Computed values

1. gaseous SbCl2I, name: dichloroiodoantimony: G0W0@ωB97X-D3(BJ)//ωB97X-D3(BJ) (remark: not checked against measurements) binding energy of occupied level 2 (counted from the highest, with levels of like energy grouped) 10.2 eV, binding energy of occupied level 3 (counted from the highest, with levels of like energy grouped) 10.4 eV, binding energy of occupied level 4 (counted from the highest, with levels of like energy grouped) 11.7 eV, binding energy of occupied level 5 (counted from the highest, with levels of like energy grouped) 12.0 eV, binding energy of occupied level 6 (counted from the highest, with levels of like energy grouped) 13.0 eV, binding energy of occupied level 7 (counted from the highest, with levels of like energy grouped) 13.4 eV
2. gaseous Zn(NHMe)2, name: bis(methylamido)zinc: G0W0@ωB97X-D3(BJ)//ωB97X-D3(BJ) (remark: not checked against measurements) binding energy of occupied level 2 (counted from the highest, with levels of like energy grouped) 11.5 eV, binding energy of occupied level 3 (counted from the highest, with levels of like energy grouped) 12.0 eV, binding energy of occupied level 4 (counted from the highest, with levels of like energy grouped) 13.9 eV, binding energy of occupied level 5 (counted from the highest, with levels of like energy grouped) 13.9 eV, binding energy of occupied level 6 (counted from the highest, with levels of like energy grouped) 14.4 eV, binding energy of occupied level 7 (counted from the highest, with levels of like energy grouped) 15.2 eV
3. gaseous InMe(AsH3), name: (arsine)(methyl)indium: G0W0@ωB97X-D3(BJ)//ωB97X-D3(BJ) (remark: not checked against measurements) binding energy of occupied level 2 (counted from the highest, with levels of like energy grouped) 10.1 eV, binding energy of occupied level 3 (counted from the highest, with levels of like energy grouped) 12.1 eV, binding energy of occupied level 4 (counted from the highest, with levels of like energy grouped) 12.9 eV, binding energy of occupied level 5 (counted from the highest, with levels of like energy grouped) 13.0 eV, binding energy of occupied level 6 (counted from the highest, with levels of like energy grouped) 13.6 eV, binding energy of occupied level 7 (counted from the highest, with levels of like energy grouped) 20.8 eV
4. gaseous SnCp2, name: bis(cyclopentadienyl)tin: G0W0@ωB97X-D3(BJ)//ωB97X-D3(BJ) (remark: not checked against measurements) binding energy of occupied level 2 (counted from the highest, with levels of like energy grouped) 9.2 eV, binding energy of occupied level 3 (counted from the highest, with levels of like energy grouped) 9.2 eV, binding energy of occupied level 4 (counted from the highest, with levels of like energy grouped) 12.8 eV, binding energy of occupied level 5 (counted from the highest, with levels of like energy grouped) 13.2 eV, binding energy of occupied level 6 (counted from the highest, with levels of like energy grouped) 13.3 eV, binding energy of occupied level 7 (counted from the highest, with levels of like energy grouped) 13.5 eV
5. gaseous InCp, name: (cyclopentadienyl)indium: G0W0@ωB97X-D3(BJ)//ωB97X-D3(BJ) (remark: not checked against measurements) binding energy of occupied level 2 (counted from the highest, with levels of like energy grouped) 9.0 eV, binding energy of occupied level 3 (counted from the highest, with levels of like energy grouped) 12.9 eV, binding energy of occupied level 4 (counted from the highest, with levels of like energy grouped) 13.5 eV, binding energy of occupied level 5 (counted from the highest, with levels of like energy grouped) 13.8 eV, binding energy of occupied level 6 (counted from the highest, with levels of like energy grouped) 17.3 eV, binding energy of occupied level 7 (counted from the highest, with levels of like energy grouped) 17.8 eV
6. gaseous Mg(NH2)(OtBu), name: amido(tert-butoxo)magnesium: G0W0@ωB97X-D3(BJ)//ωB97X-D3(BJ) (remark: not checked against measurements) binding energy of occupied level 2 (counted from the highest, with levels of like energy grouped) 9.5 eV, binding energy of occupied level 3 (counted from the highest, with levels of like energy grouped) 12.1 eV, binding energy of occupied level 4 (counted from the highest, with levels of like energy grouped) 12.4 eV, binding energy of occupied level 5 (counted from the highest, with levels of like energy grouped) 12.9 eV, binding energy of occupied level 6 (counted from the highest, with levels of like energy grouped) 13.1 eV, binding energy of occupied level 7 (counted from the highest, with levels of like energy grouped) 13.7 eV
7. gaseous Zn(Me-amd)2, name: bis(N,N'-dimethylacetamidinato)zinc: G0W0@ωB97X-D3(BJ)//ωB97X-D3(BJ) (remark: not checked against measurements) binding energy of occupied level 2 (counted from the highest, with levels of like energy grouped) 9.5 eV, binding energy of occupied level 3 (counted from the highest, with levels of like energy grouped) 9.7 eV, binding energy of occupied level 4 (counted from the highest, with levels of like energy grouped) 11.0 eV, binding energy of occupied level 5 (counted from the highest, with levels of like energy grouped) 11.2 eV, binding energy of occupied level 6 (counted from the highest, with levels of like energy grouped) 13.2 eV, binding energy of occupied level 7 (counted from the highest, with levels of like energy grouped) 13.7 eV
8. gaseous ZnH(NH2), name: amidohydridozinc: G0W0@ωB97X-D3(BJ)//ωB97X-D3(BJ) (remark: not checked against measurements) binding energy of occupied level 2 (counted from the highest, with levels of like energy grouped) 11.5 eV, binding energy of occupied level 3 (counted from the highest, with levels of like energy grouped) 13.0 eV, binding energy of occupied level 4 (counted from the highest, with levels of like energy grouped) 15.6 eV, binding energy of occupied level 5 (counted from the highest, with levels of like energy grouped) 17.2 eV, binding energy of occupied level 6 (counted from the highest, with levels of like energy grouped) 17.4 eV, binding energy of occupied level 7 (counted from the highest, with levels of like energy grouped) 25.7 eV